According to ωB97M-V//ωB97X-D3(BJ), the gas-phase reaction MoH2Cp2 + C6H5OH → MoH2(OC6H5)Cp + CpH (second reactant: a molecular model of a phenolic hydroxyl; surface modeled: an oxidised carbon mask, or a resist) (remark: not checked against measurements) has a reaction enthalpy at 298 K of 146.8 kJ/mol, a Gibbs energy of reaction at 100 °C and 1 bar of 135.5 kJ/mol, a Gibbs energy of reaction at 200 °C and 1 bar of 133.4 kJ/mol, a Gibbs energy of reaction at 300 °C and 1 bar of 131.5 kJ/mol and a Gibbs energy of reaction at 400 °C and 1 bar of 129.7 kJ/mol.
At the rev-vdW-DF2//PBE0-D3(BJ) level, the gas-phase reaction cyclo[CH2CH2CHCHCHCHCHCH] → cyclo[CH2CHCHCHCHCHCHCH] + H shows a reaction enthalpy at 298 K of 232.0 kJ/mol.
According to PW6B95-D3(BJ)//ωB97X-D3(BJ), Al(CH₃)₃ + HBr → Al(CH₃)₂Br + CH₄ (gas-phase protonolysis) has a reaction enthalpy at 298 K of -176.8 kJ/mol.
According to ωB97M-V//ωB97X-D3(BJ), the gas-phase protolysis MnCp2 + HBr → MnCpBr + CpH (remark: this method missed its lab check on transition metals' reaction enthalpies; a ground state's spin is unsure) has a reaction enthalpy at 298 K of -61.4 kJ/mol, a Gibbs energy of reaction at 100 °C and 1 bar of -67.6 kJ/mol, a Gibbs energy of reaction at 200 °C and 1 bar of -69.6 kJ/mol, a Gibbs energy of reaction at 300 °C and 1 bar of -71.4 kJ/mol and a Gibbs energy of reaction at 400 °C and 1 bar of -73.2 kJ/mol.
According to ωB97M-V//ωB97X-D3(BJ), the gas-phase ligand exchange Hf(N(CH3)2)3Cp + AlCl3 → Hf(N(CH3)2)3Cl + AlCpCl2 (remark: not checked against measurements) has a reaction enthalpy at 298 K of 19.5 kJ/mol, a Gibbs energy of reaction at 100 °C and 1 bar of 9.5 kJ/mol, a Gibbs energy of reaction at 200 °C and 1 bar of 7.3 kJ/mol, a Gibbs energy of reaction at 300 °C and 1 bar of 5.2 kJ/mol and a Gibbs energy of reaction at 400 °C and 1 bar of 3.2 kJ/mol.
At the r²SCAN-D4//ωB97X-D3(BJ) level, the gas-phase ligand exchange TiHCl3 + SiH4 → TiH2Cl2 + SiH3Cl (remark: not checked against measurements) shows a reaction enthalpy at 298 K of 121.5 kJ/mol.
According to r²SCAN-D4//ωB97X-D3(BJ), the gas-phase formation of BBr₂SiHCl₂ and HBr from BBr₃ and SiH₂Cl₂ by silylation (remark: not checked against measurements) has a reaction enthalpy at 298 K of 74.7 kJ/mol.
At the PW6B95-D3(BJ)//ωB97X-D3(BJ) level, the gas-phase abstraction Al(CH3)2Cl + F → Al(CH2)(CH3)Cl + HF shows a reaction enthalpy at 298 K of -146.2 kJ/mol.
According to PBE0-D3(BJ)//ωB97X-D3(BJ), the homogeneous gas reaction in which Ni(CO)₃ oxidatively adds PH₃ to afford NiH(PH₂)(CO)₃ (remark: the same calculation in ωB97M-V missed its lab check on transition metals' reaction enthalpies; a species has a lower, rearranged form) has a reaction enthalpy at 298 K of 37.7 kJ/mol.
According to r²SCAN-D4//ωB97X-D3(BJ), the gas-phase oxidative addition Rh(C2H4)2(acac) + N2H4 → Rh(C2H4)2(acac)(NH2)2 (acac: acetylacetonate) (remark: the same calculation in ωB97M-V missed its lab check on transition metals' reaction enthalpies) has a reaction enthalpy at 298 K of -2.5 kJ/mol.
At the PW6B95-D3(BJ)//ωB97X-D3(BJ) level, Sn(OH)₃Cl + H₂O → Sn(OH)₄ + HCl (gas-phase protonolysis) shows a reaction enthalpy at 298 K of 59.0 kJ/mol.
According to PW6B95-D3(BJ)//ωB97X-D3(BJ), the gas-phase ligand exchange Ni(dmap)2 + SiH(CH3)3 → NiH(dmap) + Si(CH3)3(OCH(CH2N(CH3)2)(CH3)) (dmap: 1-dimethylamino-2-propoxide) (remark: not checked against measurements) has a reaction enthalpy at 298 K of 67.9 kJ/mol.
According to r²SCAN-D4//ωB97X-D3(BJ), the gas-phase ligand exchange YCp3 + AlH3 → YHCp2 + AlH2Cp (remark: not checked against measurements) has a reaction enthalpy at 298 K of 92.0 kJ/mol.
According to ωB97M-V//ωB97X-D3(BJ), the gas-phase abstraction Rh(EtCp)(chd) + Br → Rh(cyclo[C(CHCH3)CHCHCHCH])(chd) + HBr (chd: 1,3-cyclohexadiene) (remark: this method missed its lab check on transition metals' reaction enthalpies) has a reaction enthalpy at 298 K of 15.5 kJ/mol, a Gibbs energy of reaction at 100 °C and 1 bar of -0.6 kJ/mol, a Gibbs energy of reaction at 200 °C and 1 bar of -4.9 kJ/mol, a Gibbs energy of reaction at 300 °C and 1 bar of -9.3 kJ/mol and a Gibbs energy of reaction at 400 °C and 1 bar of -13.7 kJ/mol.
According to r²SCAN-D4//ωB97X-D3(BJ), SiBr₂F₂ + HF → SiBrF₃ + HBr (gas-phase protonolysis) has a reaction enthalpy at 298 K of -65.9 kJ/mol.
According to CCSD(T)//ωB97X-D3(BJ), the gas-phase abstraction pathway from Ta(CH₃)₃Cl₂ + CH₃ to Ta(CH₃)₃Cl + CH₃Cl (remark: the same calculation in ωB97M-V missed its lab check on transition metals' reaction enthalpies; strong spin-orbit coupling is left out) has a reaction enthalpy at 298 K of 82.0 kJ/mol.
At the PW6B95-D3(BJ)//ωB97X-D3(BJ) level, the exchange reaction TiH₃I(g) + BH₃(g) → TiH₄(g) + BH₂I(g) (remark: not checked against measurements) shows a reaction enthalpy at 298 K of 123.8 kJ/mol.
At the r²SCAN-D4//ωB97X-D3(BJ) level, the gas-phase insertion TaF5 + SiHCl → Ta(SiHClF)F4 (remark: the same calculation in ωB97M-V missed its lab check on transition metals' reaction enthalpies) shows a reaction enthalpy at 298 K of -155.2 kJ/mol.
According to ωB97M-V//ωB97X-D3(BJ), the gas-phase protolysis TiCpCl2F + HF → TiCpClF2 + HCl (remark: this method missed its lab check on transition metals' reaction enthalpies) has a reaction enthalpy at 298 K of -20.7 kJ/mol, a Gibbs energy of reaction at 100 °C and 1 bar of -20.9 kJ/mol, a Gibbs energy of reaction at 200 °C and 1 bar of -20.9 kJ/mol, a Gibbs energy of reaction at 300 °C and 1 bar of -21.0 kJ/mol and a Gibbs energy of reaction at 400 °C and 1 bar of -21.1 kJ/mol.
According to PW6B95-D3(BJ)//ωB97X-D3(BJ), Ti(NH₂)₃Cl + NH₃ → Ti(NH₂)₄ + HCl (gas-phase protonolysis) (remark: the same calculation in ωB97M-V missed its lab check on transition metals' reaction enthalpies) has a reaction enthalpy at 298 K of 104.6 kJ/mol.
According to PBE0-D3(BJ)//ωB97X-D3(BJ), the gas-phase silylation MgCp2 + SiH4 → Mg(SiH3)Cp + CpH (remark: not checked against measurements) has a reaction enthalpy at 298 K of 115.7 kJ/mol.